Computed values

| crystal | case | method | remark | fraction of reflected electrons with conserved in-plane wavevector | interband share of electron reflection |
|---|---|---|---|---|---|
| fcc iridium (111) surface beneath a thin melt-quenched layer of TaN | layer atom density 45 per nm², sample mean (N = 2), simulation cell area 102 Å² | r2SCAN | not checked against measurements; a learned potential made the layer | 0.47 | 0.44 |